DFT results

crystal & system & method & remark & adsorption energy difference from the bare surface (positive if weaker) [eV] \\
\hline
OH on Mo(110) at an initial Cp coverage of 2.3 nm⁻² & 1.75 nm² cell & rev-vdW-DF2 & this method missed its lab check on clean surfaces; the clean surface's cell may differ in width & 0.14 \\
Rh(cod)Cp adsorbed on Rh(111) precovered with 5.7 NH per nm² & 1.57 nm² cell, cod: 1,5-cyclooctadiene & r2SCAN+rVV10//rev-vdW-DF2 & the same calculation in rev-vdW-DF2 missed its lab check on clean surfaces; the slab's lower magnetic state isn't used; it binds differently on the clean surface & 0.65 \\
Ru(dmbd)(CO)3 adsorbed on Ru(0001) precovered with 7.5 O per nm² & 1.59 nm² cell, dmbd: 2,3-dimethylbutadiene & RPBE//rev-vdW-DF2 & the same calculation in rev-vdW-DF2 missed its lab check on clean surfaces; an adsorbed state may be short-lived; a ligand is bound by another atom than usual & 1.62 \\
IrF$_6$ on Zn-precovered Ir(111) (15.5 Zn/nm²) & 1.03 nm² cell & optB88-vdW//rev-vdW-DF2 & the same calculation in rev-vdW-DF2 missed its lab check on clean surfaces; it binds differently on the clean surface & -1.34 \\
Co(cyclo[CCHCHCHCH]) adsorbed on Si-terminated CoSi2(111) precovered with 2.0 Co(Cp) per nm² & 1.49 nm² cell & RPBE//rev-vdW-DF2 & the same calculation in rev-vdW-DF2 missed its lab check on clean surfaces; the clean surface's cell may differ in width & 0.56 \\